{"compound": "monoclinic Pd5AuAl6", "space_group": "P2/m, no. 10", "system": "substitutional indium on the palladium site (InPd) (site 2 of 3), sublattice concentration 1/20", "method": "DFT (PBEsol)", "density of states within about 0.4 eV of the Fermi level [states/eV per atom]": 0.255}
{"compound": "Y5ScAl4", "space_group": "P4/mmm", "system": "(110) surface, 5.0 Å film", "method": "HSE12", "work function [eV]": 2.96}
{"compound": "La2AuGe", "space_group": "Fm-3m", "system": "(110) surface, 7.9 Å film", "method": "HSE06 hybrid DFT", "remark": "doubtful: it includes the strain energy of another functional's geometry", "surface energy [J/m²]": 0.77}
{"compound": "(11-20)-oriented α-ferric oxide surface", "system": "9.4 Å thick film", "method": "AM05", "density of states within about 0.2 eV of the Fermi level [states/eV per atom]": 1.168, "spin polarisation near the Fermi level [%]": -44.52, "largest spin moment on one atom [μB]": 2.987}
{"compound": "TiCu8", "space_group": "I4/mmm", "system": "(110) surface, 10.9 Å film", "method": "r²SCAN+D3(BJ)-ATM", "work function [eV]": 4.48}
{"compound": "monoclinic NbW3S3Se5", "space_group": "Pm, no. 6", "system": "neutral sulfur vacancy (VS) (site 2 of 3), calculated in a cell of 24 atoms", "method": "HSE12s", "remark": "doubtful: the k-mesh, or the interpolation on it, may be too coarse", "density of states within about 0.4 eV of the Fermi level [states/eV per atom]": 0.222}
{"compound": "Sr2In3GaS8", "space_group": "P222", "method": "HSE06 hybrid DFT", "volume [Å³ per atom]": 25.8}
{"compound": "hexagonal Zr3Pt2PdZn3", "space_group": "P-62m, no. 189", "method": "MACE-MPA-0 (machine-learned potential)", "shear modulus (Hill average) [GPa]": 37.56, "Young's modulus (Hill average) [GPa]": 102.5, "elastic constant C11 [GPa]": 172.8, "elastic constant C12 [GPa]": 96.67, "elastic constant C13 [GPa]": 111.9, "elastic constant C33 [GPa]": 148.5}
{"compound": "tetragonal titanium disulfide (TiS2)", "space_group": "I4_1/amd, no. 141", "system": "substitutional selenium on the sulfur site (SeS), sublattice concentration 1/32", "method": "r²SCAN-L", "calculated gap between filled and empty levels [eV]": 0.000}
{"compound": "Sr3Zn2Sn4", "system": "(110) film, about 9 Å thick (on the ordered crystal's own axes), with Pb for the outermost Sn", "method": "DFT (PBEsol)", "mean distance to the nearest neighbour [Å]": 2.921, "height between the outermost atoms [Å]": 7.340, "distance from a replaced site to the nearest atom of the rest of the film [Å]": 2.740}
{"compound": "orthorhombic Nb4Co3Rh", "space_group": "Fmm2, no. 42", "method": "DFT (PBEsol)", "density of states within about 0.4 eV of the Fermi level [states/eV per atom]": 1.092, "highest zone-centre vibration of the computed cell [cm⁻¹]": 264.7}
{"compound": "PbBi2Po4", "space_group": "R-3m", "system": "neutral Pb-on-Bi antisite, 28-atom cell", "method": "HSE06 hybrid DFT", "calculated widest gap near the Fermi level [eV]": 0.263, "calculated gap between filled and empty levels [eV]": 0.000}
{"compound": "orthorhombic Ag3AuS2", "space_group": "Ibam, no. 72", "method": "PET-OMAD-S (machine-learned potential)", "remark": "doubtful: it relaxed to a cell whose proportions differ from the given one's by over 8%", "bulk modulus [GPa]": 54}
{"compound": "Au6Ag2Ge", "space_group": "Cmmm", "system": "(010) surface, 7.0 Å film", "method": "EV93", "work function [eV]": 4.16}
{"compound": "tetragonal Nb8Ni", "space_group": "I4/mmm, no. 139", "method": "r²SCAN+rVV10", "volume [Å³ per atom]": 17.1}
{"compound": "(1 0 0)-oriented orthorhombic CsRbTlSb surface", "space_group": "Imm2, no. 44", "system": "9.2 Å thick film", "method": "MS-B86bl", "electron affinity [eV]": 1.42}